Calculated properties

r²SCAN + Boltzmann transport with electron-phonon scattering gives β-LiAl (space group Fd-3m) (remark: this method missed its lab check) a phonon contribution to the electrical resistivity at 295 K of 38.6 uOhm cm and an electron mean free path λ at 295 K, from the ρλ product and the phonon-limited resistivity of 10.9 nm.
rev-vdW-DF2 gives the surface reaction CH3C(CH)CH2(a) → CH3C(CH)CH(a) + H(a) on the N termination of ε-TaN(10-11) (remark: not checked against measurements) a reaction energy with each species adsorbed separately of -0.62 eV.
r2SCAN predicts that Mg on Si's site next to interstitial H in alpha-quartz SiO2 (space group P3221) (charge -1) has an atoms-in-molecules (AIM) charge of one oxygen atom 4.2 Å from the defect's center of -1.62 e, an atoms-in-molecules (AIM) charge of one silicon atom 4.2 Å from the defect's center of 3.23 e and an atoms-in-molecules (AIM) charge of one oxygen atom 4.5 Å from the defect's center of -1.62 e.
PBE0-D3(BJ)//ωB97X-D3(BJ) gives the reactant complex of the gas-phase oxidative addition RhCp(CO) + H2O → RhHCp(OH)(CO) (spin-zero state) (remark: not checked against measurements) a H − H(separated reactants) at 298 K of -71.3 kJ mol⁻¹.
harmonic transition-state theory on r²SCAN+rVV10//rev-vdW-DF2 gives the conversion of cyclic BBB to open-chain BBB (both adsorbed) on Rh(211) (remark: the same calculation in rev-vdW-DF2 missed its lab check on barriers; the surface itself rearranges; the saddle has no imaginary mode on a rigid slab; the barrier may be too low, as DFT didn't follow the whole path; the slab's lower magnetic state isn't used) a decadic logarithm of the backward rate coefficient in s⁻¹ at 300 °C of 4.7.
PBEsol gives YCoGa5 (space group P4/mmm) (structure optimized with r2SCAN) a ballistic conductance per unit area across the (001) plane of 0.352 ×10¹⁵ S/m², a ballistic conductance per unit area across the (100) plane of 0.487 ×10¹⁵ S/m², a ballistic conductance per unit area across the (110) plane of 0.529 ×10¹⁵ S/m², a ballistic conductance per unit area across the (101) plane of 0.474 ×10¹⁵ S/m² and a ballistic conductance per unit area across the (111) plane of 0.506 ×10¹⁵ S/m².
r2SCAN predicts that RuAl (space group Pm-3m) (isotropic in-plane tensile strain, (111) orientation, out-of-plane lattice spacing optimized) (remark: run without spin, though a magnetic state lies lower at the highest stress; past the first instability in r2SCAN) has a perpendicular strain ε⊥ at an in-plane biaxial strain of 10% of -4.1 %, a perpendicular strain ε⊥ at an in-plane biaxial strain of 12% of -4.7 %, a perpendicular strain ε⊥ at an in-plane biaxial strain of 14% of -5.1 %, a perpendicular strain ε⊥ at an in-plane biaxial strain of 16% of -5.6 %, a perpendicular strain ε⊥ at an in-plane biaxial strain of 18% of -6.0 % and a perpendicular strain ε⊥ at an in-plane biaxial strain of 20% of -6.5 %.
r²SCAN+rVV10 predicts that a freestanding (111)-oriented monoclinic ZrO2 (P21/c) thin film with a thickness of 8 cation layers (no adsorbates) (remark: not checked against measurements) has a surface formation energy (mean of both faces) of 1.56 J/m2, an energy with respect to the bulk monoclinic (P21/c) phase of 301.8 meV per cation and an absolute vacuum-level difference between the two surfaces of 0.00 eV.
transition-state theory on optB88-vdW//r²SCAN+rVV10 predicts that the reaction O-[C3H9Si]* + MoO2Cl2 → O-MoO2Cl* + [C3H9Si]Cl at a full inhibitor layer of (dimethylamino)trimethylsilane (bound by SiMe3(NMe2) + H* → SiC3H9* + C2H7N; 3.4 per nm²), less one molecule per cell, on OH-terminated amorphous InGaZnO4 (6.9 OH nm⁻²) (cell footprint 1.16 nm², gas pressure set to 10 Pa) (remark: not checked against measurements; an unconfirmed saddle; one patch of a glass that a learned potential made; other bonds change too; the slab has a lower form; with estimated vibrations) has a log10 of the net rate per site in s⁻¹ at 250 °C, for this reaction in the absence of competing ones of -6.2, a log10 of the net rate per site in s⁻¹ at 400 °C, for this reaction in the absence of competing ones of -4.7 and a log10 of the net rate per site in s⁻¹ at 550 °C, for this reaction in the absence of competing ones of -3.8.
rev-vdW-DF2 on r²SCAN+rVV10 geometries predicts that the reaction Si-CH3 + HCl → Si-Cl + CH4 of one molecule with one Si-CH3 bond in amorphous organosilicate dielectric (SiCOH) containing one -CH3 group per silicon atom (simulated as Si22C22O33H66) (site selected as typical, Si–C distance 1.84 Å, first shell of 3 O and 1 C for the attacked Si, 3 H and 1 Si for the leaving C, Si–C–neighbor angles 110°, 111°, 112°) (remark: barely checked against measurements; the glass is a bond-switching model; probably about 0.2 eV too low, to judge by coupled cluster on molecules) has an energy of the activated complex relative to the free gas and the bare glass of 1.66 eV and a transition-state energy above the molecule's lowest state beside the bond of 2.06 eV.
rev-vdW-DF2 predicts that Ni(CH3CH(CH3)NC(CH2)NCH(CH3)CH3) adsorbate on NiSi2(111) with Si termination has a closest Ni(ads)–Si(surf) contact of 2.28 Å, a shortest Ni_ads–Ni_surf distance of 2.62 Å, a closest C(ads)–Si(surf) contact of 2.04 Å, a closest N(ads)–Si(surf) contact of 1.77 Å, a largest C-C bond length inside the adsorbate of 1.53 Å and a largest C-N bond length inside the adsorbate of 1.49 Å.
DD-PBE0 predicts that interstitial hydrogen in amorphous indium zinc oxide (In:Zn = 1:2) (156-atom supercell, sample 2) (remark: a learned potential made the glass; not checked against measurements; corrected for the glass's own relaxation) has an energy below the CB edge at which the formation energies of the most stable +1 site and the most stable -1 site cross (hydride only for charge -1) of -0.91 eV and an E_CBM − ε(+1/-1), each charge state in its own ground-state site of -0.52 eV.
HSE06 on r²SCAN+rVV10 geometries gives antipolar orthorhombic (Pbca) HfO2 with Y on 6.25% of the cation sites, Sc on 6.25% of the cation sites and compensating vacancies on 3.12% of the O sites (stress-free, one quasi-random Hf28Y2Sc2O62 cell) (remark: not checked against measurements) a calculated energy band gap (counting any defect levels) of 5.60 eV.
transition-state theory on r²SCAN+rVV10 gives the reaction Hf(NMe2)4 → HfC8H24N4(H)* (in which the surface's O-H bond parts, with what it took from the surface in brackets; Hf(NMe2)4 = tetrakis(dimethylamido)hafnium) at a full inhibitor layer of trimethoxy(propyl)silane (bound by Si(nPr)(OMe)3 + H* → SiC5H13O2* + CH4O; 2.5 per nm²), less one molecule per cell, on OH-terminated amorphous HfO2 (6.7 OH nm⁻²) (cell footprint 1.19 nm², gas pressure set to 10 Pa) (remark: not checked against measurements; one patch of a glass that a learned potential made; with estimated vibrations) a lg(A/s⁻¹) for the forward reaction of the adsorbed reactant, T = 250 °C of 9.9 and a log10 k_fwd (k_fwd in s⁻¹, adsorbed reactant) at 250 °C of 6.1.
optB88-vdW//rev-vdW-DF2 gives Ta(CO)2 adsorbed on the Al-terminated Al3Ta(110) surface (remark: the same calculation in rev-vdW-DF2 missed its lab check) a reaction energy to form it from solid tantalum and gaseous CH4, H2O and H2 of 3.33 eV.
HSE06-D3(BJ)//r²SCAN+rVV10 with a CCSD(T) cluster correction gives the etch step (*Si)GeBr3 → *SiBr + GeBr2(g) (GeBr2 leaving) on Si(111) with one H on each top Si atom (in-plane supercell area: 1.15 nm2) (remark: r2SCAN+rVV10 missed its lab check on desorption) an overall reaction energy to the desorbed products of 0.85 eV and a desorption energy of the volatile product of 0.44 eV.
r²SCAN+rVV10 gives the reaction Si-O + H2O → Si-OH + H-O of one molecule with one Si-O bond in amorphous Zn2SiO4 (at one 1.6 Å bond picked for a low transition state, with the attacked Si bonded to 4 O, and the leaving O to 1 Si and 1 Zn at an angle of 109° to the bond) (remark: this method missed its lab check on reaction energies; a learned potential made the glass; other bonds change too; the search is unsure in glasses with a metal) a Gibbs free energy of reaction at 25 °C with each gas at 1 bar of -0.24 eV, a Gibbs free energy of reaction at 400 °C with each gas at 1 bar of 0.39 eV and a Gibbs free energy of reaction at 900 °C with each gas at 1 bar of 1.18 eV.
ωB97M-V//ωB97X-D3(BJ) gives the gas-phase dissociation HfCl3(NEtMe)⁺ → HfCl3⁺ + NEtMe (remark: not checked against measurements) a dissociation energy at 0 K of 3.55 eV.
RPBE on rescaled PBEsol geometries predicts that a free-standing 0.39 nm thick (100) film of Pt (space group Fm-3m) (2 atomic layers, 300 K, current along [001]) (remark: not checked against measurements) has a ballistic electrical conductance per unit width with a rigid -0.2 eV shift of the Fermi level of 6.25 G₀/nm, a ballistic electrical conductance per unit width with a rigid -0.1 eV shift of the Fermi level of 6.52 G₀/nm, a ballistic electrical conductance per unit width with a rigid +0.1 eV shift of the Fermi level of 8.79 G₀/nm and a ballistic electrical conductance per unit width with a rigid +0.2 eV shift of the Fermi level of 8.00 G₀/nm.
transition-state theory on optB88-vdW//r²SCAN+rVV10 gives the reaction [C5H4N]* + Hf(NMe2)4 → NMe2* + [C5H4N]Hf(NMe2)3* (Hf(NMe2)4 = tetrakis(dimethylamido)hafnium) at a full inhibitor layer of pyridine (bound by pyridine → C5H4N* + ½ H2; 4.7 per nm²), less one molecule per cell, on clean tungsten (110) surface (cell footprint 1.48 nm², gas pressure set to 10 Pa) (remark: not checked against measurements; from a constrained structure, not a true saddle; the product can fall back, so it assumes a further step that takes 1 s; the true top may be higher; with estimated vibrations) a log10 of the net rate per site in s⁻¹ at 150 °C, for this reaction in the absence of competing ones of -18.0, a log10 of the net rate per site in s⁻¹ at 250 °C, for this reaction in the absence of competing ones of -18.4 and a log10 of the net rate per site in s⁻¹ at 350 °C, for this reaction in the absence of competing ones of -18.6.
ωB97M-V//ωB97X-D3(BJ) predicts that dissociative electron attachment to gas-phase GeH2(SiH3) yielding H⁻ and GeH(SiH3) (remark: not checked against measurements) has a thermochemical threshold at 0 K of 1.73 eV.
RPBE + defect scattering theory predicts that C in an interstitial position in Nb3Al (space group Pm-3n) (remark: not checked against measurements; the lattice has imaginary phonons in one or more functionals; may not be converged with the cell's size; may depend on the cell's size) has a dilute-limit defect resistivity per at.% of 51.8 μΩ cm per at.%.
rev-vdW-DF2 gives pseudomorphic Zr on monolayer WS2 (remark: the same calculation in r2SCAN+rVV10 missed its lab check on wetting) a ΔE per atom for adding monolayer 1 from unstrained bulk metal (< 0 for wetting) of 1.03 eV, an energy cost per atom of growing monolayer 2 from strain-free bulk metal of -0.23 eV, an energy cost per atom of growing monolayer 3 from strain-free bulk metal of 0.01 eV, an energy per unit area to cover the bare substrate with one monolayer taken from the bulk metal of 1.89 J/m2 and an Eb(1 ML) = (E_slab + N E_atom − EML/slab)/N of 5.32 eV.
transition-state theory on RPBE//r²SCAN+rVV10 gives the reaction SiHCl3(g) → SiHCl2* + Cl* (dissociative adsorption; SiHCl2 goes to the C atom and Cl to the Si atom) at two bonded surface atoms (bare Si and bare C) on 4H-SiC(11-20) with all other sites capped by H (1.07 nm² simulation cell) (remark: r2SCAN+rVV10 missed its lab check on barriers) a log10 r (r in s⁻¹ per free site), from the gas phase at 1 Torr and 1100 °C of -1.5, a log10 r (r in s⁻¹ per free site), from the gas phase at 1 Torr and 1350 °C of -1.0 and a log10 r (r in s⁻¹ per free site), from the gas phase at 1 Torr and 1600 °C of -0.6.